First-principles data

Crystal; Space group; Functional; Result
NbWGe2Si2; Amm2; PET-OMat-S (machine-learned potential); E_form -0.21 eV atom⁻¹
monoclinic NiSnV₂O₈; C2/m; PET-OMat-S (machine-learned potential); bulk modulus B_0 77 GPa